r²SCAN gives an arsenic atom occupying a nitrogen lattice site (site 4 of 4) in VW₄CN₄ in P3m1 (1 in 16) a ΔE_sub of 3.50 eV.
HSE gives a zinc atom occupying an indium lattice site in In₂MnZr₂S₆ in C2/m (1 in 6) (remark: not the ground state) a ΔE_sub of 1.08 eV.
HSE predicts that a hafnium atom occupying an yttrium lattice site in Y₃AuAl₃Ge₂ in P31m (1 in 9) has a ΔE_sub of 1.24 eV.
MACE-MPA-0 (machine-learned potential) predicts that a tin atom occupying a gallium lattice site in Mg₂Cu₃Ga in P6₃/mmc (1 in 6) has a ΔE_sub of 0.53 eV.
PET-MAD-S 1.6 (machine-learned potential) predicts that an antimony atom occupying a tin lattice site (site 1 of 2) in HfSn₂Pt₂S₁₀ in P3m1 (1 in 6) (remark: doubtful: it includes the strain energy of another functional's geometry) has a ΔE_sub of 1.17 eV.
optB88-vdW predicts that a phosphorus atom occupying a sulfur lattice site (site 5 of 7) in W₃Mo₂S₇Se₃ in Cm (1 in 14) (remark: doubtful: it includes the strain energy of another functional's geometry) has a ΔE_sub of 1.83 eV.
GGA-PBEsol predicts that a barium atom occupying a strontium lattice site in orthorhombic SrHfO₃ in Pnma (1 in 8) has a ΔE_sub of 0.20 eV.
MS1 predicts that a zinc atom occupying an indium lattice site (next to 2 S and 2 Se) in AgIn₅S₄Se₄ in P-42m (1 in 10) (remark: doubtful: it includes the strain energy of another functional's geometry) has a ΔE_sub of 0.48 eV.
r²SCAN predicts that a tin atom occupying a lead lattice site (site 2 of 7) in Pb₇S₃Se₃Te in Cm (1 in 21) has a ΔE_sub of 0.59 eV.
r²SCAN predicts that Ga substituting for Mg in wurtzite MgSe in P63mc (1 in 24) has a ΔE_sub of 2.82 eV.
r²SCAN gives P substituting for B in AlB2 in P6/mmm (1 in 48) (remark: doubtful) a ΔE_sub of 2.97 eV.
r²SCAN gives Ge substituting for As in Sc4AsSb3 in Cmmm (1 in 4) a ΔE_sub of 1.67 eV.
LAK gives Bi substituting for Sn in TiSn2PtS8 in P-3m1 (1 in 6) (remark: doubtful: it includes the strain energy of another functional's geometry) a ΔE_sub of 1.89 eV.
r²SCAN gives a mercury atom occupying a copper lattice site in Sr₃Cu₂Zn₂As₄ in P-3m1 (1 in 6) a ΔE_sub of 1.09 eV.
r2SCAN+D3(BJ) gives a sulfur atom occupying a fluorine lattice site (site 1 of 3) in MgAu₂F₈ in C2/m (1 in 24) a ΔE_sub of 3.65 eV.
GGA-PBEsol predicts that an indium atom occupying a gallium lattice site in cubic GaAs (1 in 27) has a ΔE_sub of 0.41 eV.
TM gives a rhenium atom occupying a zirconium lattice site in Zr₃O in P6₃22 (1 in 18) (remark: doubtful: it includes the strain energy of another functional's geometry) a ΔE_sub of 2.34 eV.
r2SCAN+rVV10 gives a zirconium atom occupying a tantalum lattice site in TiTaCo₂Al₄ in P4mm (1 in 4) a ΔE_sub of -0.32 eV.
OFR2 gives a cobalt atom occupying a zinc lattice site (12-fold site) in Hf₃Zn₃N in Fd-3m (1 in 12) (remark: doubtful: it includes the strain energy of another functional's geometry) a ΔE_sub of -0.07 eV.
r2SCAN+rVV10 predicts that Fe substituting for Au in Ni4AuS8 in F-43m (1 in 4) has a ΔE_sub of -1.19 eV.
PET-OMAD-S (machine-learned potential) predicts that a titanium atom occupying a vanadium lattice site in L12 VRh₃ (1 in 8) has a ΔE_sub of -1.06 eV.
GAM predicts that a bromine atom occupying a sulfur lattice site (site 4 of 6) in TlSbP₂S₆ in P2₁ (1 in 24) (remark: doubtful: it includes the strain energy of another functional's geometry) has a ΔE_sub of 0.87 eV.
HSE predicts that a phosphorus atom occupying a nitrogen lattice site in V₃Ga₂N in P4₁32 (1 in 4) (remark: doubtful: it includes the strain energy of another functional's geometry) has a ΔE_sub of 1.18 eV.
LDA gives a phosphorus atom occupying a carbon lattice site in SrMo₂Si₂C in P4/mmm (1 in 4) (remark: doubtful: it includes the strain energy of another functional's geometry) a ΔE_sub of 0.09 eV.
HSE predicts that an aluminum atom occupying a zinc lattice site (site 1 of 3) in Mg₂Zn₃Se₂Te₃ in Cm (1 in 9) has a ΔE_sub of 1.53 eV.
r2SCAN+rVV10 gives Ir substituting for P (site 1 of 5) in BeP2 in C2/c (1 in 16) a ΔE_sub of 1.67 eV.
r2SCAN+rVV10 gives a platinum atom occupying an iron lattice site (site 2 of 2) in Mn₃Fe₄ in R3 (1 in 20) (remark: doubtful: it includes the strain energy of another functional's geometry) a ΔE_sub of -3.63 eV.
HSE gives an iron atom occupying a boron lattice site in cubic BAs in F-43m (1 in 27) (remark: doubtful: it includes the strain energy of another functional's geometry) a ΔE_sub of 3.07 eV.
rVV10 gives Fe substituting for Ta (site 1 of 2) in 6R-TaS2 in R3m (1 in 8) a ΔE_sub of 1.79 eV.
HSE gives a selenium atom occupying a phosphorus lattice site (site 3 of 10) in BaSi₇P₁₀ in P1 (1 in 20) (remark: doubtful: it includes the strain energy of another functional's geometry) a ΔE_sub of 0.82 eV.
HSE gives a gallium atom occupying an antimony lattice site (next to 6 Se) in Sb₂Se₂Te in R3m (1 in 14) (remark: doubtful: it includes the strain energy of another functional's geometry) a ΔE_sub of -0.41 eV.
HSE gives a titanium atom occupying a molybdenum lattice site in ZrNbMoN₃ in P-3m1 (1 in 8) a ΔE_sub of -3.98 eV.